Calculated properties

Compound	Symmetry	System	Theory	Remark	Result	observed
ordered In0.5Al0.5Te	Pnma	-	DFT-LDA	-	formation energy per atom -0.30 eV/atom	-
Al1 Ga1 Mn1	P42/mmc	-	hybrid DFT (HSE06)	doubtful	bulk elastic modulus 60 GPa	-
Mg1 O4 S1	Pmn21	-	DFT (r2SCAN)	-	calculated energy band gap 6.69 eV	-
TlNaCu2Se2	P-3m1	-	TASK	-	CBM effective mass 0.49 mₑ	-
Ag1 Pd1 Sc1 Zn1	F-43m	-	WC	-	formation energy per atom -0.52 eV/atom	-
stannite-type Cu2CdGeTe4	-	+1.6% strain along [001], no Poisson relaxation	r²SCAN+D3(BJ)-ATM	doubtful: the gap is so narrow that the bands may be crossed or inverted	calculated energy band gap 0.13 eV	-
Sn1 V2	I4/mmm	-	DFT (PBEsol)	-	density of states within about 0.2 eV of the Fermi energy 0.667 states/eV per atom; average vF 3.297 10⁵ m/s; polarization-averaged intraband plasma energy 3.908 eV; bare in-plane plasma frequency ωp,ab 3.858 eV; free-carrier plasma energy in the c direction 4.006 eV; bulk resistivity × MFP, directional mean 12.70 10⁻¹⁶ Ω m²	-
ordered Ba0.5Sr0.5CuP	P-3m1	-	DFT (r2SCAN)	-	formation energy per atom -0.92 eV/atom	-
Be1 S4 Zn3	P-43m	-	r²SCAN+D3(BJ)-ATM	-	calculated minimum vertical band gap 3.451 eV	-
Zn3InAlSe3S3	P1	-	PET-OMat-S (machine-learned potential)	-	isotropic aggregate VS 2.349 km/s; elastic Debye temperature θD 269.5 K	-
ordered Sn0.5Si0.5O2	Pmmm	-	hybrid DFT (HSE06)	without LO-TO splitting	highest-frequency Γ mode without LO–TO splitting 943 cm^-1	-
orthorhombic CaGeO3 perovskite	-	uniaxially strained by +0.5% along [001]	TASK	-	calculated minimum vertical band gap 3.428 eV	-
C2 Hf1 Mo3 N2	P3m1	-	MACE-MPA-0 (machine-learned potential)	-	G_Hill 114.1 GPa; polycrystalline Young's modulus (Hill) 303.1 GPa; C11 425.8 GPa; C12 186.9 GPa; C13 225.8 GPa; C33 545.8 GPa	-
Nb4InC2S	P-6m2	-	DFT (PBEsol)	-	minimum optical phonon frequency ω_min at the Γ point (imaginary modes negative) 76.98 cm^-1; 300 K lattice-scattering resistivity in the basal plane 15.07 μΩ-cm; ρph(300 K) along c 77.47 μΩ-cm; electron-phonon coupling constant λ 0.357; electron MFP at 300 K 7.386 nm	-
NaCl-type SrO	-	(001) biaxial strain, ε = +0.8%	DFT (r2SCAN)	-	calculated energy band gap 3.74 eV	unstrained SrO (Fm-3m): band gap = 5.8 eV
In2Al2P3As	R3m	+1.5% biaxial strain in the (0001) plane	optB86b-vdW	-	volume 24.4 Å^3/atom	-
Ca1 Ir2 Zr1	P4/mmm	(001) biaxial strain, ε = -4.5%	MACE-MPA-0 (machine-learned potential)	-	ΔE vs. the undeformed cell 44.50 meV/atom; average in-plane stress (tensile positive) -8.065 GPa	-
ordered Mg0.2Hg0.8S0.2Te0.8	I-4m2	(001) biaxial strain, ε = -0.75%	DFT (PBEsol)	-	minimum optical phonon frequency ω_min at the Γ point (imaginary modes negative) 13.81 cm^-1	-
As1 Sc2 Se1	P63/mmc	-	DFT (r2SCAN)	-	300 K lattice-scattering resistivity in the basal plane 20.09 μΩ-cm; ρph(300 K) along c 75.95 μΩ-cm; electron-phonon coupling constant λ 0.276; electron MFP at 300 K 6.674 nm	-
Cu3In	I4/mmm	-	DFT (r2SCAN)	-	volume 13.8 Å^3/atom	-
Br1 Cl1 Fr1 K1	P2/m	-	r²SCAN+D3(BJ)	-	calculated energy band gap 4.79 eV	-
In2 O3 S3 Si2	P1	uniaxially strained by +1% along [001]	hybrid DFT (HSE06)	-	longest Si bond length in the first coordination shell 1.646 Å; ⟨ε⊥⟩ -0.247 %	-
ordered CdI1.5Cl1.5	C2	(001) biaxial strain, ε = +2%	hybrid DFT (HSE06)	-	calculated energy band gap 3.37 eV	-
ordered PbSe0.5Te0.5	P4/nmm	(001) biaxial strain, ε = +2.4%	PET-OMat-S (machine-learned potential)	-	volume 34.2 Å^3/atom	-
Mg1 Pd2 Zr1	Fm-3m	-	DFT (r2SCAN)	-	volume 17.3 Å^3/atom	-
Ag1 Ga2 Sn1 Sr1	Imm2	-	DFT (PBEsol)	without LO-TO splitting	highest-frequency Γ mode without LO–TO splitting 207 cm^-1	-
Mg1 S1	P42/mnm	(110) biaxial strain, ε = +1%	DFT (r2SCAN)	-	ΔE vs. the undeformed cell 1.405 meV/atom; average in-plane stress (tensile positive) 0.982 GPa	-
Be1 Hg2 Te3	Cmc21	-	DFT (r2SCAN)	doubtful	κl,avg (300 K) 0.966 W m⁻¹ K⁻¹; average κL at 300 K (isotopically pure) 0.968 W m⁻¹ K⁻¹	-
Ba1 In1 Pt1 Sn2	Imm2	-	DFT (r2SCAN)	-	minimum optical phonon frequency ω_min at the Γ point (imaginary modes negative) 49.07 cm^-1	-
B1 N1 S2 Y4	P2/m	-	PET-OMat-S (machine-learned potential)	-	minimum optical phonon frequency ω_min at the Γ point (imaginary modes negative) 102.0 cm^-1	-
Ga1 N1 Zr2	R-3m	-	SevenNet-0 (machine-learned potential)	without LO-TO splitting	highest-frequency Γ mode without LO–TO splitting 455 cm^-1	-
Ag1 Au1 W10	C2/m	-	r²SCAN-L	-	volume 16.4 Å^3/atom	-